Simulation summary

According to r²SCAN+rVV10, tetragonal AgAlMg₂Te₄ (I4̄, No. 82) has a B0 of 44 GPa. At the r²SCAN with the gap of HSE06, with independent particles level, Ba3Pb3Ti5GeO18 (Cm) shows a largest principal refractive index at 532 nm of 2.35. According to DFT-r2SCAN, a rhombohedral NaSbSe₂(101̄4) slab (R3̄m, No. 166) has a surface energy γ of 0.19 J m-2. At the r²SCAN+rVV10, from the optical spectrum level, MgSc4Te4Se (R3m) shows a free-carrier plasma energy of 2.52 eV. According to phonons alone in r²SCAN, at 300 K, hexagonal AlCu₆Si (P6̄m2, No. 187) (spin-orbit: if heavy) has a r2SCAN electron-phonon resistivity at 300 K, SOC-corrected where applicable of 6.30 μΩ cm and an electron mean free path λ at 300 K (r2SCAN, with any SOC correction) of 14.4 nm. According to DFT-HSE06, PdPtSe2 (Pmmm) has a computed Eg of 0.10 eV. At the DFT-r2SCAN level, the (20-23) surface of Sc2SiBSe (P63/mmc) shows a surface energy γ of 1.25 J m-2. According to DFT-r2SCAN, ScNbB4 (P6/mmm) has an intrinsic resistivity at 300 K of 8.1 μΩ cm. At the DFT-r2SCAN level, a monoclinic BaGa₂La₂O₈Pb(001) slab (P2/m, No. 10) shows an ionisation energy of 2.96 eV. According to r²SCAN+rVV10, tetragonal S₄Tm₃ (I4/mmm, No. 139) has a G-modulus of 56 GPa and a modulus of elasticity of 140 GPa. At the DFT-r2SCAN level, monoclinic Ga₃N₄Sc (Cm, No. 8) shows a V/N of 12.2 Å³/atom. At the DFT-HSE06 level, tetragonal I₂Sr (P4₂/mnm, No. 136) shows a computed smallest direct band-gap energy Eg,dir of 4.83 eV, a ρ of 3.82 g/cm³ and an E_compound − E_competing phases of 23 meV atom⁻¹. In experiments on I2Sr (Pbca), the density is 4549 kg/m³ (298 K). According to r²SCAN+rVV10, a rhombohedral HfPbS₃(011̄2) slab (R3c, No. 161) has a surface energy γ of 0.61 J m-2. At the r²SCAN+rVV10 level, monoclinic Cu₂GeSnSrTe₄ (Cm, No. 8) shows a magnetization M of 0.00 μ_B/atom. According to DFT-r2SCAN, orthorhombic B₅Sc₃Zn (Cmcm, No. 63) has a heat of formation of -0.77 eV per atom. According to DFT-r2SCAN, the (01-12) surface of ScTi2Ru3 (P-3m1) has a WF of 4.25 eV.